Calculated properties

hybrid DFT (HSE06) run on LiMgH3 in R3c, (11-20) surface, 9.9 Å film finished: calculated minimum direct energy gap = 4.451 eV